DFT results

formula & space group & case & functional & result \\
\hline
EuI3 & Cmcm & - & r2SCAN+rVV10 & formation energy -1.4 eV/atom \\
TiGe2 & Cmcm & (111) surface & r²SCAN & surface energy 1.2 J/m2 \\
Mn$_2$NbS$_6$ & C2/m, #12 & neutral missing Nb atom & r²SCAN & change of the net moment by a vacancy 1.44 μB \\
Zr2Co21B6 & Fm-3m & - & r²SCAN & largest atomic moment 2.13 μB; magnetisation 1.09 T; size of the spin polarisation at Fermi level 63 %; lead of parallel spins over the best other order 19 meV per magnetic atom \\
arsenic pentaselenide & Fdd2, #43 & - & HSE06 & calculated least direct gap 2.47 eV; calculated band gap with spin-orbit coupling 2.41 eV \\
Mg7NbBe8Si16P32 & I-4 & - & r²SCAN & shear modulus 48 GPa; Young's modulus 121 GPa \\
ordered CuGaSe$_{1.5}$S$_{0.5}$ & C2, #5 & - & the study of doping limits (r2SCAN, against HSE06's band edges) & p-type doping limit above the valence-band top -0.31 eV; n-type doping limit below the conduction-band bottom 0.50 eV; lower doping limit -0.31 eV \\
K$_4$Bi$_2$O$_5$ & P$\bar{1}$, #2 & - & r²SCAN & bulk modulus 31 GPa \\
alpha-alumina & R$\bar{3}$c, #167 & - & r²SCAN & magnetic moment 0.0 μB/atom \\
ErTa3O9 & P21/m & - & r²SCAN & bulk modulus 218 GPa \\
ScTeSe4 & C2/m & (310) surface & rev-vdW-DF2 & work function 5.2 eV \\
B20 CoSi & P213 & - & r²SCAN & mean energy of a set of vacancies 1.28 eV \\
ordered Cu$_3$Ta$_{0.5}$Nb$_{0.5}$Te$_4$ & P$\bar{4}$m2, #115 & - & r²SCAN & magnetic moment 0.0 μB/atom \\
columbite-type magnesium niobate & - & - & r²SCAN & depth of the self-trapped electron's level 1.59 eV; electron self-trapping energy 0.65 eV; self-trapping energy of an electron on a metal or metalloid 0.65 eV \\
Li$_4$OBr$_2$ & I4/mmm, #139 & neutral missing Li atom & r²SCAN & change of the net moment by a vacancy 1 μB \\
NdVO$_3$ & P2$_1$/m, #11 & - & r2SCAN+U & free energy of adsorbed OH -0.87 eV; overpotential of oxygen evolution 1.66 V; free energy of the step from OH to O 0.21 eV; distance from 1.6 eV of the free energy of the step from OH to O 1.39 eV \\